Within rev-vdW-DF2, Cl_S in free-standing monolayer 2H-WS2 under 2% biaxial compressive strain (remark: not checked against measurements) is found to have a formation energy when neutral (from Cl2 gas and α-S) of 1.52 eV.
A gain peak (mostly the N-H stretch of hydrogen-bonded NH2 bonded to two Si) in the infrared difference spectrum (after less before, reacting groups only, field normal to the surface, 20 cm-1 line width) of the step N-H* + MoCl5 → N-MoCl4* + HCl on β-phase Si3N4 (0001) surface with areal densities of 6.0 NH2/nm² and 6.0 NH/nm² (1.5 nm² supercell) was studied in r2SCAN+rVV10 (remark: such values missed their lab check in r2SCAN+rVV10; the product may have lower forms), where its harmonic wavenumber equals 3192 cm-1.
Within optB88-vdW//rev-vdW-DF2, the reaction Ir(EtCp)(cod)* → Ir(cyclo[C(CHCH3)CHCHCHCH])(cod)* + H* on Ir(111) precovered with 7.4 O per nm² (1.61 nm² cell, cod: 1,5-cyclooctadiene) (remark: the same calculation in rev-vdW-DF2 missed its lab check on clean surfaces' barriers; it binds differently on the clean surface) is found to have an energy of the transition state less that on the clean surface, both relative to the gas of 0.48 eV.
Within HSE06-D3//r2SCAN+rVV10, CH4 on unpassivated In0.5Ga0.5As(110) (molecularly adsorbed at 0.69 per nm²) (remark: the same calculation in r2SCAN+rVV10 missed its lab check; the alloy is an ordered stand-in) is found to have an adsorption energy (negative if bound) of -0.25 eV.
Gd-doped polar orthorhombic Hf0.5Zr0.5O2 (Pca2₁) with Gd on 6.25% of cation sites and charge-compensating vacancies on 1.56% of O sites (film orientation (111), biaxial strain -3%, alloy model: one Hf15Zr15Gd2O63 SQS, domain state: single, tensor axes: 1 = long axis, 3 = P direction from the fluorite reference) was studied in DFT (PBEsol) (remark: not checked against measurements), where its piezoelectric constant d33,f of a clamped film (along its normal) equals -5.61 pm/V.
N on O's site in bixbyite In2O3 (Ia-3) (in its lowest form at each charge) was studied in HSE06 hybrid DFT (remark: the supercell may bias an open shell's anisotropy; not checked against measurements), where its slope of the formation energy with tensile biaxial strain in the (001) plane (charge +2, Fermi level at the valence band top, minimum over orientations) equals -120 meV/%, its slope of the formation energy with tensile biaxial strain in the (001) plane (charge +2, Fermi level at the valence band top, maximum over orientations) equals -11 meV/%, its slope of the formation energy with tensile strain under uniaxial stress along [110] (charge +2, Fermi level at the valence band top, minimum over orientations) equals -49 meV/% and its slope of the formation energy with tensile strain under uniaxial stress along [110] (charge +2, Fermi level at the valence band top, maximum over orientations) equals 34 meV/%.
Within LAK on r2SCAN geometries, an O atom (bonded to 1 Ga and 3 Zn; 3.04 Å from the defect) at interstitial H (charge -1; as H on metal; nearest metals Zn at 1.7 Å, Zn at 1.9 Å, Zn at 2.3 Å, Zn at 2.8 Å and Zn at 3.0 Å) in Ga-Zn-O in the amorphous phase (Ga:Zn at. ratio 1:1) (remark: such values missed their lab check; a learned potential made the glass; usually not the lowest form at this charge; includes a lasting rearrangement of the glass) is found to have a quadrupole coupling C_Q of ¹⁷O of -2.69 MHz.
single Mn atom on free-standing monolayer 1H-WSe2 with a single W vacancy was studied in r2SCAN+rVV10 (remark: not checked against measurements; leaving the opening costs more; this method shows no barrier at that structure), where its barrier to pass through the sheet from where it lands (from above) equals -0.01 eV and its barrier to pass through the sheet from where it lands (from below) equals -0.01 eV.